First-principles data

Task: estimate the r2SCAN+D4 result for the (100) surface of Cu2InAlTe4 (I-4) (15.2 Å film).
Answer: calculated E$_{gap}$ 1.16 eV

Q: What does DFT-PBEsol give for MgZrAg (P4/nmm, No. 129) (remark: without LO-TO splitting)?
A: The highest optical phonon frequency at Γ is 248 cm^-1.

Task: estimate the DFT-PBEsol result for Pd substituting for Ta in double perovskite Sr2AlTaO6 (Fm-3m) (1 in 4) (remark: doubtful: the moment doesn't fit the electron count, so bands are partly filled on this k-mesh).
Answer: total magnetic moment per cell 0.669 μ_B and maximum site-projected spin moment 0.117 μ_B

Task: estimate the DFT-r2SCAN result for the (110) surface of LaYInGa (F-43m) (10.5 Å film).
Answer: mean distance to the closest neighbouring atom 3.183 angstrom, slab thickness d between the centres of the outermost atoms 8.374 angstrom and shortest nearest-neighbor distance 3.151 angstrom

Q: What does DFT-r2SCAN give for a ScMnGe(001) slab (I4/mmm, No. 139) (13.4 Å film)?
A: The density of states within about 0.2 eV of the Fermi energy is 0.858 states/eV per atom, the spin polarization near E$_F$ is -42.90 % and the maximum site-projected spin moment is 3.637 μ_B.

Q: What does DFT-r2SCAN give for a neutral copper antisite on the palladium site (site 1 of 2) in RhPd$_4$Cu$_5$ (P4/mmm, No. 123) (40-atom cell)?
A: The average outward breathing displacement of the defect's nearest neighbours is -0.062 angstrom and the largest displacement magnitude among host-lattice atoms is 0.067 angstrom.

Task: estimate the DFT-r2SCAN result for Cr$_2$CoB$_2$ (P4/mbm, No. 127).
Answer: calculated E$_{gap}$ 0.00 eV

Q: What does HISS give for a neutral nitrogen interstitial defect in Ag$_{14}$GaGe (Amm2, No. 38) (32-atom cell)?
A: The density of states within about 0.4 eV of the Fermi energy is 0.219 states/eV per atom.